DFT results

compound  space group  system  method  remark  result
tetragonal intermetallic IrCuAl2  P4/mmm  (110) surface plane, 6.3 Å film  DFT-PBE  doubtful  near-Fermi-level density of states (DOS, window half-width ≈ 0.2 eV) 0.412 states/eV per atom
tetragonal tantalum vanadium nitride (TaVN)  P4/nmm  (100) surface plane, 7.6 Å film  DFT-PBEsol  -  near-Fermi-level density of states (DOS, window half-width ≈ 0.2 eV) 0.749 states/eV per atom
tetragonal lanthanum rhodium germanide (LaRhGe3)  I4mm  (100) surface plane, 4.5 Å film  DFT-PBE  -  near-Fermi-level density of states (DOS, window half-width ≈ 0.2 eV) 0.763 states/eV per atom
B20 MnSi  P213  (001) surface, 6.7 Å film  DFT-r2SCAN  -  near-Fermi-level density of states (DOS, window half-width ≈ 0.2 eV) 0.541 states/eV per atom; spin polarization around the Fermi energy -1.93 %; largest local spin magnetic moment μ_spin 3.228 μ_B
monoclinic zirconium tantalum nitride (ZrTaN2)  C2/m  (010) surface plane, 4.6 Å film  DFT-PBEsol  -  near-Fermi-level density of states (DOS, window half-width ≈ 0.2 eV) 0.719 states/eV per atom
tetragonal AsFe2I  P4mm  nanosheet, 2 layers  PBE+rVV10L  -  near-Fermi-level density of states (DOS, window half-width ≈ 0.2 eV) 0.615 states/eV per atom; spin polarization around the Fermi energy 6.65 %; largest local spin magnetic moment μ_spin 2.449 μ_B
tetragonal yttrium copper arsenide (YCuAs2)  P4/nmm  (100) surface plane, 5.8 Å film  DFT-PBEsol  -  near-Fermi-level density of states (DOS, window half-width ≈ 0.2 eV) 0.492 states/eV per atom
monoclinic CGeSi3  Cm  (010) surface plane, 5.3 Å film  DFT-r2SCAN  -  near-Fermi-level density of states (DOS, window half-width ≈ 0.2 eV) 0.213 states/eV per atom
cubic intermetallic MgSc2Al  Fm-3m  -  DFT-PBE  -  near-Fermi-level density of states (DOS, window half-width ≈ 0.2 eV) 0.657 states/eV per atom; average band velocity magnitude at EF 3.107 10⁵ m/s
intermetallic YPtCd  -  (110) surface slab, about 8 Å thick, with Mg for the outermost Cd  optB88-vdW  -  near-Fermi-level density of states (DOS, window half-width ≈ 0.2 eV) 0.619 states/eV per atom
orthorhombic titanium cobalt palladium germanide (Ti3CoPd2Ge3)  Amm2  (010) surface plane, 5.7 Å film  WC  -  near-Fermi-level density of states (DOS, window half-width ≈ 0.2 eV) 0.935 states/eV per atom
Th2SiGe  Pmc21  -  r²SCAN+SOC  -  near-Fermi-level density of states (DOS, window half-width ≈ 0.2 eV) 0.451 states/eV per atom
monoclinic intermetallic GaAl  Cm  (010) surface plane, 4.5 Å film  DFT-PBEsol  -  near-Fermi-level density of states (DOS, window half-width ≈ 0.2 eV) 0.503 states/eV per atom
CaRuO3  Pnma  (100) surface, 11.1 Å film  DFT-PBEsol  -  near-Fermi-level density of states (DOS, window half-width ≈ 0.2 eV) 0.651 states/eV per atom; spin polarization around the Fermi energy -12.97 %; largest local spin magnetic moment μ_spin 0.827 μ_B
D022 Al3Ti  -  -  DFT-PBEsol  -  near-Fermi-level density of states (DOS, window half-width ≈ 0.2 eV) 0.427 states/eV per atom; average band velocity magnitude at EF 4.669 10⁵ m/s
Si5CGe4  R3m  (11-20) surface, 7.5 Å film  DFT (LDA)  -  near-Fermi-level density of states (DOS, window half-width ≈ 0.2 eV) 0.252 states/eV per atom
cubic intermetallic CoCu2  Fm-3m  (311) surface plane, 4.9 Å film  DFT-PBEsol  -  near-Fermi-level density of states (DOS, window half-width ≈ 0.2 eV) 1.002 states/eV per atom; spin polarization around the Fermi energy -72.09 %; largest local spin magnetic moment μ_spin 1.804 μ_B
Sn4Ge3  C2/m  (001) surface, 12.1 Å film  DFT (LDA)  -  near-Fermi-level density of states (DOS, window half-width ≈ 0.2 eV) 0.422 states/eV per atom
cubic lithium silver germanide (Li2AgGe)  Fm-3m  (110) surface plane, 6.6 Å film  DFT (LDA)  -  near-Fermi-level density of states (DOS, window half-width ≈ 0.2 eV) 0.383 states/eV per atom
TiNbO4  I-4m2  (100) surface, 7.8 Å film  DFT-PBEsol  -  near-Fermi-level density of states (DOS, window half-width ≈ 0.2 eV) 0.193 states/eV per atom
rutile O2V  -  -  DFT (LDA)  -  near-Fermi-level density of states (DOS, window half-width ≈ 0.2 eV) 0.619 states/eV per atom; spin polarization around the Fermi energy 44.98 %; largest local spin magnetic moment μ_spin 0.799 μ_B
rhombohedral intermetallic MgZr  R-3m  -  DFT-r2SCAN  -  near-Fermi-level density of states (DOS, window half-width ≈ 0.2 eV) 0.551 states/eV per atom; average band velocity magnitude at EF 4.471 10⁵ m/s
MoPt2-type Pt2V  -  (010) surface plane, 3.8 Å film  DFT-PBEsol  -  near-Fermi-level density of states (DOS, window half-width ≈ 0.2 eV) 1.954 states/eV per atom
monoclinic As3Br3Sb4  C2/m  nanosheet, 1 layer  DFT (LDA)  -  near-Fermi-level density of states (DOS, window half-width ≈ 0.2 eV) 0.129 states/eV per atom